First-principles data

intermetallic Ni6ZnGa8 in R-3, (11-26) surface, spin polarisation off by r²SCAN -> surface energy 1.6 J/m²
bismuth zinc oxide (BiZnO3) in R3, (10-14) surface by r²SCAN -> surface energy 0.6 J/m²
lanthanum bismuth indium oxide (La24BiIn7O48) in Cm, (111) surface by r²SCAN (remark: may be polar) -> surface energy 0.9 J/m²
strontium thulium tantalum oxide (Sr2TmTaO6) in P21/c, (010) surface by r²SCAN -> surface energy 1.4 J/m²
CsCl-type ThBi, (211) surface by r2SCAN+rVV10 -> surface energy 0.9 J/m²
TmNb2Al4 in I4/mmm, (101) surface by r2SCAN+rVV10 -> surface energy 2.1 J/m²
bcc K, (310) surface by r²SCAN -> surface energy 0.1 J/m² [experiment: K (Im-3m): mean surface energy = 0.12 J/m²]
intermetallic Sm2ErGa2 in P4/mbm, (100) surface by r²SCAN -> surface energy 1.3 J/m²
titanium indium oxide (Ti3InO) in Cmcm, (131) surface by r²SCAN -> surface energy 1.7 J/m²
hafnium indium nitride (Hf3InN) in Cmcm, (010) surface by r²SCAN -> surface energy 1.8 J/m²
Sc2Fe3Ru in P63/mmc, (10-11) surface by r2SCAN+rVV10 -> surface energy 2.4 J/m²
B1 Cu2 In1 S4 in I-4, (101) surface by r²SCAN -> surface energy 0.4 J/m²
intermetallic GdPd3 in Pm-3m, (100) surface by r²SCAN -> surface energy 1.6 J/m²
As1 Au1 Cu2 Te4 in I-42m, (110) surface by r2SCAN+rVV10 -> surface energy 0.4 J/m²
lead mercury zinc sulfide (PbHg7Zn8S16) in P1, (13-4) surface by r²SCAN -> surface energy 0.3 J/m²
10H-ZnS, (21-30) surface by r²SCAN -> surface energy 0.6 J/m²
L12 Pt3Cu in Pm-3m, (221) surface by r2SCAN+rVV10 -> surface energy 2.3 J/m²
intermetallic Mn3Ru13 in Amm2, (011) surface by r²SCAN -> surface energy 2.7 J/m²
Sb1 Sc3 Te2 in Immm, (010) surface by r2SCAN+rVV10 -> surface energy 0.6 J/m²
As2 Ca4 Te1 in I-42d, (100) surface by r2SCAN+rVV10 (remark: may be polar) -> surface energy 1.0 J/m²
palladium scandium oxide (PdSc4O8) in Cmmm, (130) surface by r2SCAN+U+rVV10 (remark: perhaps lowered by a distortion) -> surface energy 0.4 J/m²
Ag1 Cd1 Cu1 Se4 Sn1 in I-4, (103) surface by r²SCAN -> surface energy 0.4 J/m²
Mg2ZrCu in I4/mmm, (001) surface by r²SCAN -> surface energy 1.2 J/m²
zirconium germanide (Zr3Ge2) in P4/mbm, (221) surface by r²SCAN -> surface energy 1.9 J/m²